First-principles data

crystal & symmetry & system & theory & result \\
\hline
HfTi$_{2}$SiC$_{4}$ & P3m1 & - & PBEsol+DMFT & maximum long-time d-shell magnetic moment in the paramagnetic phase 0.042 μB; maximum short-time (τ = 0) d-shell moment 1.477 μB \\
MnPd$_{2}$Pb & Fm-3m & using the MnPd$_{2}$Sn cell parameters & PBEsol+DMFT & maximum long-time d-shell magnetic moment in the paramagnetic phase 3.945 μB; maximum short-time (τ = 0) d-shell moment 4.024 μB \\
RuSn & Pm-3m & - & PBEsol+DMFT & maximum long-time d-shell magnetic moment in the paramagnetic phase 0.064 μB; maximum short-time (τ = 0) d-shell moment 1.429 μB; quasiparticle mass enhancement 1.152 \\
TiSe & P-6m2 & - & PBEsol+DMFT & maximum long-time d-shell magnetic moment in the paramagnetic phase 0.070 μB; maximum short-time (τ = 0) d-shell moment 1.619 μB; quasiparticle mass enhancement 1.230 \\
ScRh$_{2}$NiB & P4/mmm & (110) plane strained biaxially by -3% & PBEsol+DMFT & maximum long-time d-shell magnetic moment in the paramagnetic phase 0.020 μB; maximum short-time (τ = 0) d-shell moment 1.186 μB \\
RhPt & Pm-3m & - & PBEsol+DMFT & maximum long-time d-shell magnetic moment in the paramagnetic phase 0.204 μB; maximum short-time (τ = 0) d-shell moment 1.286 μB; quasiparticle mass enhancement 1.200 \\
Ti$_{2}$CGe MAX phase & - & (10-10) plane strained biaxially by +1% & PBEsol+DMFT & maximum long-time d-shell magnetic moment in the paramagnetic phase 0.072 μB; maximum short-time (τ = 0) d-shell moment 1.563 μB; quasiparticle mass enhancement 1.108 \\
MnCoPtNi & P-1 & - & PBEsol+DMFT & maximum long-time d-shell magnetic moment in the paramagnetic phase 3.699 μB; maximum short-time (τ = 0) d-shell moment 3.840 μB \\
RuSn2 & I4/mcm & - & PBEsol+DMFT & maximum long-time d-shell magnetic moment in the paramagnetic phase 0.120 μB; maximum short-time (τ = 0) d-shell moment 1.453 μB; quasiparticle mass enhancement 1.136 \\
CaRh$_{2}$GaSi & I4mm & at p = 5 GPa & PBEsol+DMFT & maximum long-time d-shell magnetic moment in the paramagnetic phase 0.000 μB; maximum short-time (τ = 0) d-shell moment 1.130 μB; quasiparticle mass enhancement 1.039 \\
ZrCo$_{4}$Cu & F-43m & - & PBEsol+DMFT & maximum long-time d-shell magnetic moment in the paramagnetic phase 0.520 μB; maximum short-time (τ = 0) d-shell moment 1.503 μB; quasiparticle mass enhancement 1.857 \\
FeCo$_{2}$Pb & Fm-3m & - & PBEsol+DMFT & maximum long-time d-shell magnetic moment in the paramagnetic phase 2.680 μB; maximum short-time (τ = 0) d-shell moment 2.832 μB \\
CdI2-type VI$_{2}$ & - & [1-100] axis strained uniaxially by -3% & PBEsol+DMFT & maximum long-time d-shell magnetic moment in the paramagnetic phase 3.022 μB; maximum short-time (τ = 0) d-shell moment 3.117 μB \\
Mo$_{2}$Si & I4/mcm & [100]–[001] shear strain: +3.6% & PBEsol+DMFT & maximum long-time d-shell magnetic moment in the paramagnetic phase 0.135 μB; maximum short-time (τ = 0) d-shell moment 1.764 μB; quasiparticle mass enhancement 1.117 \\
Fe$_{3}$Ga & Immm & [010] axis strained uniaxially by -1% & PBEsol+DMFT & maximum long-time d-shell magnetic moment in the paramagnetic phase 1.753 μB; maximum short-time (τ = 0) d-shell moment 2.328 μB \\
Li2MnSnSe4 & I-4 & -3% biaxial strain in the (001) plane & PBEsol+DMFT & maximum long-time d-shell magnetic moment in the paramagnetic phase 4.803 μB; maximum short-time (τ = 0) d-shell moment 4.824 μB \\
WC-type NbN & P-6m2 & - & PBEsol+DMFT & maximum long-time d-shell magnetic moment in the paramagnetic phase 0.042 μB; maximum short-time (τ = 0) d-shell moment 1.568 μB \\
ordered Zr$_{0.5}$Ti$_{0.5}$WN & Amm2 & - & PBEsol+DMFT & maximum long-time d-shell magnetic moment in the paramagnetic phase 0.101 μB; maximum short-time (τ = 0) d-shell moment 1.494 μB; quasiparticle mass enhancement 1.039 \\
Fe$_{2}$Co & Cmmm & - & PBEsol+DMFT & maximum long-time d-shell magnetic moment in the paramagnetic phase 2.150 μB; maximum short-time (τ = 0) d-shell moment 2.524 μB \\
L12 NbIr$_{3}$ & - & - & PBEsol+DMFT & maximum long-time d-shell magnetic moment in the paramagnetic phase 0.001 μB; maximum short-time (τ = 0) d-shell moment 1.690 μB; quasiparticle mass enhancement 1.011 \\
CaRuZn & Imma & - & PBEsol+DMFT & maximum long-time d-shell magnetic moment in the paramagnetic phase 0.142 μB; maximum short-time (τ = 0) d-shell moment 1.406 μB; quasiparticle mass enhancement 1.158 \\
W2NbC2Si & Cm & - & PBEsol+DMFT & maximum long-time d-shell magnetic moment in the paramagnetic phase 0.078 μB; maximum short-time (τ = 0) d-shell moment 1.694 μB; quasiparticle mass enhancement 1.028 \\
MnAlH$_{6}$ & R-3 & - & PBEsol+DMFT & maximum long-time d-shell magnetic moment in the paramagnetic phase 2.470 μB; maximum short-time (τ = 0) d-shell moment 2.770 μB \\
TaNbN2 & P31m & - & PBEsol+DMFT & maximum long-time d-shell magnetic moment in the paramagnetic phase 0.021 μB; maximum short-time (τ = 0) d-shell moment 1.630 μB; quasiparticle mass enhancement 1.036 \\